| crystal | symmetry | system | theory | result |
|---|---|---|---|---|
| monoclinic In<sub>2</sub>Ni<sub>4</sub>Au<sub>3</sub> | No. 12 | - | GGA-PBEsol | volume 14.6 Å³ per atom |
| orthorhombic HfAg<sub>2</sub>BaSe<sub>4</sub> | No. 23 | - | PET-OMAD-S (machine-learned potential) | shear modulus (Hill average) 9.40 GPa; Young's modulus (Hill average) 25.89 GPa; Poisson's ratio (Hill average) 0.378; longitudinal speed of sound in a polycrystal 2.706 km/s; transverse speed of sound in a polycrystal 1.200 km/s; elastic Debye temperature 134.5 K |
| tetragonal V<sub>2</sub>N (divanadium nitride) | No. 136 | - | GGA-PBEsol | density of states within about 0.2 eV of the Fermi level 0.862 states/eV per atom |
| trigonal NaKPH | No. 156 | +3% strain applied along the [11-20] axis | BEEF-vdW | mean electron effective mass 0.25 electron masses |
| trigonal Co<sub>2</sub>IrW<sub>2</sub>Si<sub>4</sub> | No. 156 | - | PET-OMat-S (machine-learned potential) | lowest optical phonon at the zone centre (negative if imaginary) 76.21 cm⁻¹ |
| tetragonal Be<sub>2</sub>Hg<sub>2</sub>MgS<sub>5</sub> | No. 119 | - | HSE | volume 20.1 Å³ per atom |
| monoclinic NiRhSi<sub>3</sub>Ge | No. 8 | - | HSE | theoretical band gap 0.00 eV |
| cubic Sc<sub>6</sub>Mg<sub>2</sub>N | No. 225 | - | HSE | Poisson's ratio (Hill average) 0.195; longitudinal speed of sound in a polycrystal 6.732 km/s; transverse speed of sound in a polycrystal 4.144 km/s; elastic Debye temperature 491.9 K |
| rhombohedral Ni<sub>2</sub>CuSn<sub>3</sub> | No. 167 | - | SevenNet-l3i5 (machine-learned potential) | volume 17.9 Å³ per atom |
| VPtS2Te2 | P2/m | on the lattice of NbPtS2Te2 | rev-vdW-DF2 | density of states within about 0.2 eV of the Fermi level 0.642 states/eV per atom; spin polarisation near the Fermi level 42.82 %; largest spin moment on one atom 1.303 μB |
| monoclinic AuCuBa<sub>2</sub>As<sub>2</sub> | No. 12 | +2.25% [010]/[100] shear strain | GGA-PBEsol | mean distance to the nearest neighbour 2.779 Å; shortest distance from As to its first shell of neighbours 2.443 Å; longest distance from As to its first shell of neighbours 2.624 Å |
| rhombohedral Sc<sub>2</sub>S<sub>2</sub>Se | No. 160 | - | r2SCAN+D3(BJ) | volume 22.0 Å³ per atom |